Computed values

[HSE06] TiB₃O₆ (space group P6₃/m): calculated bandgap = 2.98 eV
[r²SCAN] TiMoAl2Si2 (space group Amm2): formation energy from the elements = -0.44 eV atom⁻¹
[r²SCAN] YIn₅(BO₃)₆ (space group P-3): modulus of rigidity (G) = 73 GPa, Young's modulus = 192 GPa
[r²SCAN] V₅MnBeSi (space group Pmm2): mean formation energy of a set of vacancies = 2.07 eV
[PBEsol] BaLaPd₄GeSi₃ (space group P4/nmm): crystal density = 7.39 g/cc, density of states at the Fermi energy = 0.50 per eV per atom
[HSE06 with independent particles] Cu₂Zn₅BeAl₂Se₄S₆ (space group C222), wavelength: 561: linear absorption coefficient at a wavelength of 561 nm from HSE06 hybrid-functional bands = 0 per μm, ε∞ (HSE06-IPA) = 5.37, Abbe number νd calculated with HSE06 bands = 16.6
[r2SCAN+U] Zn₂Mn₃O₈ (space group R-3m): compression modulus = 155 GPa
[HSE06] Cs₂BeAlTiO₄(AsO₄) (space group Pc): calculated bandgap = 5.85 eV
[r2SCAN+U] Fe₂O₃ (space group Imma): calculated bandgap = 1.62 eV [lab value: Fe2O3 (hematite, R-3c): band gap = 2.3 eV (298 K, n-type)]
[r2SCAN+rVV10] Pb2Ta2O7 (space group Cmc21), (041) surface: surface energy σ = 0.87 J m-2
[HSE06] K₂TeSe₂ (space group Cmc2₁): calculated bandgap = 1.27 eV
[HSE06] Ca₃AlAs₃ (space group Pnma): calculated min. direct gap = 1.32 eV
[r²SCAN] Co₂SeS₃ (space group R-3): crystal density = 5.45 g/cc, formation energy with respect to competing phases = 33 meV/atom, cohesive energy per atom = 3.87 eV atom⁻¹, density of states at the Fermi energy = 0.29 per eV per atom
[r²SCAN] TlPr₂₃As₈O₄₈ (101) surface (space group P1): surface energy σ = 0.75 J m-2
[r2SCAN+U] LiZn7Ni7AlO16 (space group R3m): crystal density = 6.45 g/cc, formation energy with respect to competing phases = 69 meV/atom
[HSE06] SrLaScHfO₆ (space group Pc): calculated min. direct gap = 5.83 eV
[r2SCAN+rVV10] Pd₇PtIn₂Al₂ (space group Pm): crystal density = 11.03 g/cc, formation energy with respect to competing phases = 38 meV/atom, cohesive energy per atom = 4.85 eV atom⁻¹, density of states at the Fermi energy = 0.42 per eV per atom
[r2SCAN+D3] Ca₂ZrSnN₄ (space group P2/c): net magnetic moment μ = 0.00 μB/atom
[r²SCAN] MnIrSi (space group Pnma): compression modulus = 181 GPa
[r2SCAN, from the Fermi surface] HfIrSi (space group Pnma): average plasma frequency ωp = 2.81 eV
[r2SCAN+rVV10] Ac2AsP (space group P63/mmc): compression modulus = 66 GPa
[r2SCAN+rVV10] BiSnNb₂S₄ (space group P-3m1): atomic volume = 21.3 Å³/atom
[HSE06] DyZnAsO (space group R-3m): crystal density = 7.59 g/cc, formation energy with respect to competing phases = 16 meV/atom
[r²SCAN] BeZnP₄ (112) surface (space group P4₁) (remark: may be polar): surface energy σ = 0.96 J m-2